Relaxed structures from a DFT study of Tl on Si's site at the Frank partial of interstitial type in Si (Fd-3m)

They can include metastable forms and reference structures, such as a clean host or a free molecule. Learned potentials proposed many of the starting structures, and made any amorphous part.

The defect in the dipole's cell (Si623Tl, charge -1), relaxed in r2SCAN:
624
Lattice="20.0514 -20.3168 -0.0005 20.2121 20.3168 -0.0013 0 0 15.3992" pbc="T T T"
Si 25.359 -12.394 0.02
Si 18.646 -9.763 0.017
Si 14.124 -9.152 0.001
Si 20.893 -9.018 0.039
Si 14.137 -6.765 0.041
Si 25.566 6.779 0.04
Si 18.797 9.021 0.039
Si 25.579 9.173 0.001
Si 21.045 9.772 0.017
Si 14.334 12.401 0.021
Si 25.373 -10.052 0.059
Si 27.657 -9.523 0.104
Si 27.653 -7.142 0.12
Si 20.913 -6.67 0.079
Si 29.919 -6.565 0.133
Si 23.188 -5.99 0.101
Si 16.37 -5.895 0.067
Si 23.226 -3.622 0.141
Si 16.383 -3.516 0.118
Si 11.797 -2.814 0.119
Si 18.661 -2.737 0.129
Tl 27.943 2.725 0.108
Si 21.041 2.752 0.128
Si 23.322 3.529 0.117
Si 16.448 3.604 0.14
Si 23.329 5.91 0.065
Si 16.494 5.98 0.1
Si 9.777 6.56 0.132
Si 18.773 6.669 0.079
Si 12.041 7.141 0.12
Si 12.038 9.523 0.103
Si 14.321 10.058 0.059
Si 29.937 -4.173 0.179
Si 25.502 -2.924 0.169
Si 18.712 -0.365 0.193
Si 20.988 0.379 0.194
Si 14.163 2.893 0.168
Si 9.758 4.163 0.177
Si 25.5 -0.523 0.291
Si 14.174 0.472 0.28
Si 11.914 -0.297 0.424
Si 27.773 0.1 0.466
Si 8.299 -1.34 1.472
Si 31.368 1.371 1.466
Si 6.012 -1.135 1.596
Si 33.657 1.156 1.602
Si 19.746 -19.145 1.749
Si 35.838 -1.94 1.738
Si 33.729 -1.107 1.654
Si 5.954 1.125 1.654
Si 3.845 1.956 1.737
Si 37.811 1.981 1.731
Si 22.086 18.352 1.73
Si 19.939 19.161 1.748
Si 17.567 -15.994 1.834
Si 6.383 -4.768 1.839
Si 8.502 -3.636 1.838
Si 31.225 3.677 1.825
Si 22.127 16.011 1.833
Si 24.12 -16.061 1.868
Si 19.761 -15.204 1.853
Si 26.444 -13.253 1.944
Si 13.09 -13.203 1.865
Si 19.756 -12.873 1.896
Si 15.269 -12.229 1.887
Si 21.99 -12.147 1.919
Si 15.275 -9.872 1.924
Si 10.806 -9.575 1.888
Si 17.502 -9.018 1.946
Si 10.853 -7.196 1.886
Si 33.327 -4.729 1.898
Si 35.621 -4.241 1.869
Si 6.364 4.739 1.897
Si 33.339 4.787 1.854
Si 28.839 7.207 1.879
Si 22.193 9.031 1.945
Si 28.882 9.587 1.889
Si 24.421 9.891 1.922
Si 17.703 12.156 1.919
Si 24.427 12.248 1.884
Si 19.937 12.886 1.896
Si 26.611 13.224 1.863
Si 13.25 13.261 1.945
Si 19.933 15.218 1.853
Si 28.74 -10.442 2.032
Si 22.009 -9.813 1.961
Si 24.284 -9.188 1.987
Si 31.001 -7.499 2.043
Si 24.303 -6.827 2.023
Si 17.517 -6.657 1.988
Si 12.975 -6.032 1.97
Si 19.778 -5.884 2.008
Si 12.966 -3.595 2.034
Si 15.226 -2.737 2.05
Si 19.88 3.528 2.049
Si 19.914 5.893 2.007
Si 26.703 6.051 1.991
Si 13.107 6.206 2.048
Si 22.177 6.668 1.987
Si 15.387 6.827 2.022
Si 8.695 7.495 2.042
Si 15.408 9.191 1.986
Si 17.683 9.82 1.96
Si 10.956 10.44 2.033
Si 26.583 -6.212 2.05
Si 26.616 -3.81 2.087
Si 19.811 -3.52 2.051
Si 22.097 -2.79 2.069
Si 22.125 -0.411 2.128
Si 17.569 0.421 2.125
Si 17.593 2.798 2.067
Si 24.441 2.756 2.081
Si 10.791 3.155 2.136
Si 26.652 3.643 2.148
Si 13.069 3.799 2.083
Si 28.905 -3.201 2.162
Si 15.303 -0.341 2.177
Si 24.39 0.351 2.179
Si 10.877 0.717 2.424
Si 28.818 -0.795 2.459
Si 8.826 -0.07 3.334
Si 30.856 0.079 3.323
Si 5.035 -1.925 3.543
Si 34.651 1.943 3.544
Si 32.533 -1.583 3.575
Si 2.88 -1.157 3.645
Si 36.805 1.173 3.646
Si 7.155 1.595 3.574
Si 20.76 -18.342 3.678
Si 36.84 -1.14 3.662
Si 2.845 1.156 3.662
Si 18.926 18.357 3.678
Si 20.836 -16.001 3.773
Si 23.052 -15.263 3.796
Si 16.487 -15.226 3.772
Si 23.081 -12.95 3.841
Si 16.437 -12.905 3.808
Si 18.648 -12.098 3.826
Si 11.954 -10.233 3.814
Si 9.705 -6.54 3.801
Si 5.179 -4.214 3.754
Si 9.725 -4.151 3.787
Si 32.245 -3.871 3.82
Si 7.447 3.88 3.818
Si 29.964 4.169 3.764
Si 34.537 4.235 3.764
Si 29.988 6.559 3.795
Si 32.124 7.72 3.79
Si 27.737 10.253 3.814
Si 21.047 12.114 3.824
Si 27.781 12.616 3.794
Si 23.259 12.924 3.805
Si 16.612 12.962 3.841
Si 23.222 15.245 3.764
Si 16.64 15.276 3.796
Si 18.856 16.015 3.773
Si 25.36 -12.394 3.87
Si 25.373 -10.052 3.91
Si 18.65 -9.758 3.868
Si 14.115 -9.166 3.851
Si 20.898 -9.01 3.889
Si 14.132 -6.774 3.891
Si 20.921 -6.66 3.929
Si 16.366 -5.9 3.917
Si 23.324 5.912 3.918
Si 16.493 5.98 3.95
Si 18.771 6.67 3.928
Si 25.554 6.813 3.896
Si 18.796 9.021 3.888
Si 25.569 9.198 3.861
Si 21.044 9.773 3.866
Si 14.321 10.058 3.909
Si 14.334 12.401 3.871
Si 27.657 -9.524 3.955
Si 27.654 -7.144 3.972
Si 29.923 -6.577 3.992
Si 23.2 -5.973 3.951
Si 29.939 -4.19 4.044
Si 23.242 -3.597 3.991
Si 16.38 -3.52 3.968
Si 25.528 -2.89 4.019
Si 11.797 -2.814 3.969
Si 18.657 -2.74 3.98
Si 18.706 -0.368 4.044
Si 20.98 0.377 4.045
Si 21.011 2.751 3.992
Si 27.877 2.839 3.993
Si 14.162 2.893 4.017
Si 23.279 3.528 3.98
Si 16.447 3.603 3.99
Si 9.758 4.163 4.026
Si 9.777 6.56 3.982
Si 12.041 7.141 3.969
Si 12.038 9.522 3.954
Si 25.519 -0.467 4.13
Si 14.173 0.471 4.129
Si 11.913 -0.297 4.274
Si 27.78 0.298 4.274
Si 8.3 -1.339 5.321
Si 31.382 1.349 5.316
Si 6.012 -1.135 5.445
Si 33.671 1.151 5.446
Si 33.732 -1.111 5.505
Si 5.954 1.126 5.504
Si 19.747 -19.145 5.599
Si 35.842 -1.942 5.588
Si 3.845 1.956 5.587
Si 37.813 1.981 5.581
Si 22.086 18.354 5.579
Si 19.939 19.161 5.598
Si 24.124 -16.062 5.717
Si 17.576 -15.994 5.689
Si 19.767 -15.203 5.706
Si 13.082 -13.209 5.712
Si 19.759 -12.871 5.747
Si 15.265 -12.233 5.735
Si 10.806 -9.576 5.738
Si 10.853 -7.197 5.736
Si 6.382 -4.765 5.689
Si 33.328 -4.729 5.748
Si 35.623 -4.242 5.719
Si 8.501 -3.635 5.688
Si 31.184 3.651 5.671
Si 6.366 4.739 5.746
Si 33.309 4.781 5.683
Si 28.838 7.212 5.731
Si 28.883 9.591 5.737
Si 24.423 12.258 5.739
Si 19.935 12.887 5.745
Si 26.609 13.227 5.714
Si 19.933 15.219 5.702
Si 22.126 16.013 5.682
Si 26.445 -13.253 5.794
Si 21.993 -12.144 5.769
Si 15.273 -9.875 5.773
Si 22.012 -9.809 5.811
Si 24.287 -9.182 5.836
Si 17.501 -9.019 5.796
Si 17.518 -6.657 5.838
Si 12.974 -6.034 5.819
Si 26.714 6.049 5.816
Si 22.173 6.671 5.837
Si 22.189 9.035 5.796
Si 15.408 9.191 5.835
Si 17.682 9.821 5.81
Si 24.413 9.904 5.778
Si 17.702 12.157 5.768
Si 13.251 13.26 5.796
Si 28.741 -10.443 5.883
Si 31.003 -7.504 5.899
Si 24.308 -6.819 5.872
Si 26.589 -6.202 5.899
Si 19.78 -5.882 5.858
Si 26.624 -3.794 5.935
Si 12.964 -3.597 5.884
Si 19.812 -3.518 5.9
Si 22.1 -2.787 5.919
Si 15.224 -2.738 5.9
Si 17.581 2.798 5.923
Si 24.465 2.751 5.899
Si 19.864 3.53 5.907
Si 26.732 3.606 5.9
Si 13.067 3.799 5.932
Si 19.91 5.894 5.858
Si 13.107 6.205 5.897
Si 15.385 6.827 5.871
Si 8.696 7.495 5.892
Si 10.957 10.437 5.886
Si 28.903 -3.152 5.99
Si 22.124 -0.41 5.976
Si 15.3 -0.343 6.028
Si 17.565 0.421 5.976
Si 24.392 0.353 6.028
Si 10.79 3.155 5.985
Si 28.811 -0.709 6.279
Si 10.876 0.717 6.274
Si 8.826 -0.07 7.184
Si 30.861 0.086 7.186
Si 5.035 -1.923 7.393
Si 32.533 -1.581 7.426
Si 7.154 1.595 7.424
Si 34.649 1.941 7.394
Si 20.761 -18.342 7.528
Si 2.88 -1.157 7.496
Si 36.841 -1.14 7.513
Si 2.846 1.156 7.512
Si 36.805 1.173 7.495
Si 18.927 18.358 7.528
Si 20.846 -16 7.622
Si 23.059 -15.262 7.645
Si 16.47 -15.228 7.613
Si 5.178 -4.212 7.604
Si 9.724 -4.151 7.636
Si 29.969 4.165 7.627
Si 34.512 4.232 7.599
Si 29.986 6.557 7.646
Si 32.122 7.718 7.641
Si 27.78 12.615 7.642
Si 16.641 15.275 7.647
Si 23.219 15.252 7.614
Si 18.857 16.015 7.623
Si 16.434 -12.906 7.655
Si 23.084 -12.948 7.69
Si 25.362 -12.392 7.72
Si 18.647 -12.099 7.674
Si 11.953 -10.234 7.664
Si 18.65 -9.758 7.717
Si 14.114 -9.167 7.701
Si 20.899 -9.009 7.738
Si 14.132 -6.774 7.741
Si 9.704 -6.541 7.65
Si 32.246 -3.869 7.67
Si 7.447 3.88 7.669
Si 25.561 6.792 7.738
Si 18.793 9.023 7.738
Si 25.573 9.186 7.699
Si 21.04 9.775 7.716
Si 27.736 10.251 7.662
Si 21.045 12.116 7.674
Si 14.336 12.401 7.721
Si 23.254 12.934 7.655
Si 16.614 12.961 7.691
Si 25.375 -10.049 7.759
Si 27.659 -9.52 7.803
Si 27.655 -7.138 7.821
Si 20.923 -6.658 7.779
Si 29.919 -6.557 7.833
Si 23.202 -5.969 7.801
Si 16.366 -5.9 7.766
Si 23.245 -3.593 7.841
Si 16.38 -3.52 7.818
Si 11.796 -2.814 7.819
Si 18.658 -2.739 7.829
Si 21.029 2.751 7.828
Si 27.892 2.83 7.817
Si 23.31 3.529 7.817
Si 16.436 3.604 7.84
Si 23.325 5.913 7.765
Si 16.489 5.98 7.8
Si 9.778 6.559 7.832
Si 18.767 6.672 7.778
Si 12.042 7.138 7.82
Si 12.04 9.518 7.804
Si 14.322 10.057 7.759
Si 29.935 -4.158 7.88
Si 25.531 -2.884 7.87
Si 18.708 -0.366 7.893
Si 20.983 0.378 7.893
Si 14.155 2.893 7.867
Si 9.758 4.163 7.877
Si 25.519 -0.46 7.982
Si 14.171 0.471 7.98
Si 11.911 -0.298 8.124
Si 27.78 0.308 8.133
Si 8.299 -1.339 9.171
Si 31.386 1.357 9.176
Si 6.012 -1.135 9.296
Si 33.674 1.153 9.3
Si 19.747 -19.145 9.448
Si 35.839 -1.941 9.439
Si 33.729 -1.11 9.359
Si 5.954 1.126 9.354
Si 3.845 1.957 9.438
Si 37.812 1.981 9.43
Si 22.086 18.354 9.431
Si 19.939 19.161 9.448
Si 17.578 -15.993 9.525
Si 19.769 -15.202 9.547
Si 6.382 -4.764 9.538
Si 8.501 -3.634 9.538
Si 31.188 3.657 9.535
Si 33.312 4.784 9.534
Si 22.126 16.013 9.535
Si 24.123 -16.061 9.569
Si 26.445 -13.252 9.644
Si 13.083 -13.207 9.562
Si 19.76 -12.871 9.594
Si 15.267 -12.231 9.584
Si 21.994 -12.143 9.617
Si 15.273 -9.874 9.622
Si 10.806 -9.575 9.587
Si 17.502 -9.018 9.645
Si 10.853 -7.196 9.585
Si 33.329 -4.728 9.598
Si 35.623 -4.242 9.568
Si 6.366 4.739 9.597
Si 28.838 7.213 9.582
Si 22.189 9.035 9.642
Si 28.883 9.592 9.585
Si 24.413 9.905 9.614
Si 17.702 12.157 9.619
Si 24.422 12.259 9.58
Si 19.936 12.887 9.597
Si 26.609 13.228 9.561
Si 13.251 13.261 9.645
Si 19.933 15.219 9.553
Si 28.741 -10.442 9.731
Si 22.013 -9.808 9.66
Si 24.288 -9.181 9.685
Si 31.002 -7.5 9.738
Si 24.309 -6.818 9.722
Si 17.518 -6.657 9.687
Si 26.589 -6.2 9.748
Si 12.975 -6.033 9.669
Si 19.78 -5.882 9.707
Si 12.964 -3.597 9.733
Si 19.813 -3.518 9.75
Si 15.225 -2.738 9.749
Si 24.465 2.752 9.75
Si 19.864 3.529 9.742
Si 26.733 3.609 9.714
Si 19.91 5.894 9.704
Si 26.714 6.052 9.667
Si 13.107 6.205 9.749
Si 22.173 6.671 9.685
Si 15.385 6.827 9.722
Si 8.696 7.496 9.742
Si 15.408 9.191 9.686
Si 17.682 9.821 9.661
Si 10.957 10.439 9.73
Si 26.625 -3.792 9.786
Si 28.904 -3.147 9.841
Si 22.101 -2.787 9.77
Si 22.124 -0.409 9.826
Si 17.567 0.421 9.825
Si 17.582 2.798 9.763
Si 10.79 3.155 9.837
Si 13.066 3.799 9.785
Si 15.301 -0.342 9.877
Si 24.391 0.354 9.88
Si 28.81 -0.704 10.14
Si 10.876 0.717 10.124
Si 8.826 -0.07 11.034
Si 30.859 0.094 11.045
Si 5.035 -1.925 11.243
Si 34.652 1.944 11.248
Si 32.527 -1.579 11.28
Si 2.88 -1.156 11.346
Si 36.805 1.173 11.345
Si 7.154 1.595 11.274
Si 20.759 -18.342 11.378
Si 36.84 -1.141 11.363
Si 2.845 1.156 11.362
Si 34.544 4.238 11.433
Si 18.926 18.357 11.378
Si 20.836 -16 11.472
Si 23.052 -15.263 11.495
Si 16.493 -15.224 11.452
Si 16.439 -12.903 11.503
Si 23.081 -12.95 11.54
Si 18.65 -12.097 11.522
Si 11.954 -10.231 11.513
Si 9.704 -6.539 11.499
Si 5.179 -4.214 11.455
Si 9.725 -4.15 11.486
Si 32.246 -3.869 11.519
Si 7.446 3.88 11.519
Si 29.969 4.172 11.487
Si 29.989 6.562 11.498
Si 32.125 7.723 11.49
Si 25.568 9.2 11.537
Si 27.736 10.256 11.509
Si 21.048 12.113 11.525
Si 27.781 12.618 11.49
Si 23.26 12.924 11.507
Si 16.612 12.962 11.541
Si 23.222 15.245 11.465
Si 16.64 15.276 11.497
Si 18.856 16.015 11.474
Si 25.36 -12.394 11.569
Si 25.373 -10.051 11.608
Si 18.652 -9.757 11.565
Si 14.116 -9.165 11.55
Si 20.899 -9.009 11.588
Si 14.132 -6.773 11.59
Si 20.923 -6.659 11.628
Si 16.366 -5.9 11.615
Si 27.878 2.844 11.64
Si 23.323 5.913 11.611
Si 16.493 5.98 11.65
Si 18.771 6.67 11.628
Si 25.551 6.817 11.577
Si 18.796 9.021 11.589
Si 21.044 9.772 11.567
Si 14.321 10.058 11.609
Si 14.334 12.402 11.571
Si 27.657 -9.523 11.652
Si 27.654 -7.142 11.669
Si 29.92 -6.569 11.675
Si 23.201 -5.971 11.65
Si 29.939 -4.18 11.719
Si 23.245 -3.595 11.692
Si 16.38 -3.52 11.667
Si 25.532 -2.887 11.721
Si 11.797 -2.813 11.668
Si 18.658 -2.739 11.678
Si 18.709 -0.367 11.742
Si 20.983 0.377 11.744
Si 21.012 2.751 11.665
Si 14.162 2.893 11.718
Si 23.28 3.528 11.656
Si 16.447 3.604 11.69
Si 9.758 4.163 11.727
Si 9.777 6.56 11.682
Si 12.041 7.142 11.67
Si 12.038 9.523 11.653
Si 25.518 -0.464 11.834
Si 14.173 0.472 11.83
Si 11.913 -0.297 11.974
Si 27.773 0.308 11.994
Si 8.299 -1.34 13.021
Si 31.381 1.372 13.036
Si 6.012 -1.136 13.146
Si 33.729 -1.108 13.209
Si 5.954 1.125 13.204
Si 33.668 1.155 13.151
Si 19.745 -19.145 13.299
Si 35.838 -1.94 13.288
Si 3.845 1.957 13.287
Si 37.81 1.981 13.282
Si 22.086 18.352 13.28
Si 19.939 19.161 13.298
Si 24.12 -16.061 13.418
Si 17.568 -15.993 13.382
Si 19.761 -15.204 13.401
Si 13.094 -13.197 13.409
Si 19.757 -12.873 13.445
Si 15.273 -12.226 13.431
Si 10.807 -9.572 13.437
Si 10.853 -7.194 13.434
Si 6.383 -4.768 13.389
Si 33.327 -4.728 13.449
Si 35.622 -4.242 13.418
Si 8.502 -3.636 13.388
Si 31.249 3.685 13.365
Si 6.364 4.739 13.447
Si 33.354 4.796 13.358
Si 28.838 7.217 13.431
Si 28.882 9.594 13.432
Si 24.427 12.247 13.435
Si 19.937 12.886 13.446
Si 26.611 13.224 13.413
Si 19.933 15.217 13.403
Si 22.127 16.011 13.384
Si 26.444 -13.253 13.494
Si 21.99 -12.146 13.467
Si 15.277 -9.87 13.472
Si 22.01 -9.812 13.51
Si 24.285 -9.186 13.535
Si 17.504 -9.016 13.494
Si 17.518 -6.655 13.536
Si 12.975 -6.031 13.518
Si 26.658 3.662 13.465
Si 26.701 6.066 13.489
Si 22.177 6.669 13.536
Si 22.193 9.031 13.494
Si 15.408 9.191 13.536
Si 17.683 9.82 13.511
Si 24.421 9.89 13.473
Si 17.703 12.156 13.469
Si 13.25 13.262 13.495
Si 28.74 -10.442 13.581
Si 31 -7.497 13.591
Si 24.305 -6.824 13.571
Si 26.585 -6.207 13.597
Si 19.78 -5.882 13.556
Si 26.627 -3.802 13.634
Si 12.966 -3.595 13.583
Si 19.812 -3.518 13.598
Si 22.099 -2.789 13.619
Si 15.226 -2.737 13.599
Si 17.593 2.799 13.618
Si 24.447 2.759 13.569
Si 19.88 3.528 13.599
Si 13.069 3.799 13.633
Si 19.914 5.893 13.556
Si 13.108 6.206 13.597
Si 15.387 6.827 13.572
Si 8.695 7.496 13.592
Si 10.956 10.442 13.581
Si 28.918 -3.179 13.671
Si 22.132 -0.408 13.677
Si 15.304 -0.341 13.727
Si 17.57 0.421 13.675
Si 24.4 0.353 13.735
Si 10.791 3.155 13.686
Si 28.813 -0.766 13.977
Si 10.877 0.717 13.974
Si 8.826 -0.07 14.883
Si 30.84 0.089 14.887
Si 5.035 -1.926 15.093
Si 32.521 -1.574 15.126
Si 7.154 1.595 15.123
Si 34.646 1.943 15.099
Si 20.759 -18.342 15.228
Si 2.88 -1.157 15.195
Si 36.84 -1.14 15.212
Si 2.845 1.155 15.211
Si 36.801 1.174 15.196
Si 18.926 18.357 15.227
Si 20.835 -16.001 15.322
Si 23.051 -15.263 15.345
Si 16.473 -15.228 15.313
Si 5.179 -4.215 15.304
Si 9.726 -4.152 15.336
Si 34.518 4.236 15.3
Si 30.096 4.27 15.304
Si 30.03 6.61 15.342
Si 32.147 7.755 15.339
Si 27.782 12.611 15.343
Si 23.222 15.244 15.314
Si 16.64 15.276 15.347
Si 18.856 16.015 15.323
Si 23.08 -12.95 15.39
Si 16.433 -12.907 15.355
Si 18.644 -12.102 15.374
Si 11.968 -10.211 15.363
Si 9.705 -6.542 15.35
Si 32.245 -3.866 15.37
Si 7.446 3.88 15.368
Si 27.738 10.247 15.362
Si 21.048 12.113 15.374
Si 23.26 12.923 15.356
Si 16.612 12.962 15.391
